DFT results

| crystal | case | method | remark | result |
|---|---|---|---|---|
| bare In0.5Ga0.5As(110) | etch step (*As)(*Br)GaBr2 → the surface without it + GaBr3(g) (GaBr3 leaving; once the site has reacted with 3 Br2), 1.46 nm² cell | r2SCAN+rVV10 | not checked against measurements; no saddle was found; the alloy is an ordered stand-in | reaction barrier height 1.12 eV; overall energy barrier (largest increase from any state to a subsequent one, including desorption) 1.12 eV |
| non-crystalline In-Ga oxide of metal composition In:Ga = 2:1 | In atom (bonded to 6 O at 2.17 to 2.45 Å), pristine structure from quench run 7 | DFT (r2SCAN) | such values missed their lab check, which had only other elements; a learned potential made the glass; the sign means little, as η is near 1 | C_Q(¹¹⁵In) 196 MHz; EFG asymmetry parameter η 0.92 |